First-principles data

r²SCAN gives C6Nb3Ta2V in C2/m, #12 (ε_biax = +0.75% in the (100) plane) a lattice constant a of 13.65 Å, a lattice constant b of 3.159 Å, a lattice constant c of 6.310 Å, a density of 9.580 g/cm³, a mean distance to the nearest neighbour of 2.184 Å and a shortest distance from V to its first shell of neighbours of 2.191 Å.

MACE-MPA-0 (machine-learned potential) predicts that Co2TiW in P4/mmm, #123 has a formation energy of -0.13 eV per atom.

GGA-PBEsol gives Cd2HgTe6Zn3 in P3m1, #156 a volume of 31.1 Å³ per atom.

GGA-PBEsol predicts that TaW7 in C2/m, #12 has a lattice constant a of 10.51 Å, a lattice constant b of 8.956 Å, a lattice constant c of 2.745 Å, a density of 19.17 g/cm³, a mean distance to the nearest neighbour of 2.722 Å and a β of the conventional cell of 100.1 °.